First-principles data

Crystal  Case  Method  Remark  XPS chemical shift ΔEb of the O 1s level relative to its mean in the defect-free film [eV]
am-InGaZnO4  O atom (neighbours Ga at 1.87 Å (which has 4 O), Zn at 1.97 Å (4 O), Zn at 2.04 Å (4 O), Zn at 2.16 Å (3 O); 2.62 Å from the defect) at an O vacancy holding two H (charge 0; as two H on metals; the missing O was bonded to 3 In and 1 Zn; nearest metals In at 1.8 Å, Zn at 2.0 Å, In at 2.2 Å, In at 2.6 Å and Ga at 3.5 Å)  r²SCAN ΔSCF  not checked against measurements; a learned potential made the glass; includes a lasting rearrangement of the glass  0.58